## zinc-blende ZnS, Ga_Zn, chemical potentials referenced to the elemental phases
HSE06 results
remark: not checked against measurements
defect formation enthalpy with the Fermi energy at midgap: 0.44 eV
equilibrium charge state for a mid-gap Fermi level: 1 e
defect formation energy ΔH_D,q (q = +1, E_F = E_V): -1.25 eV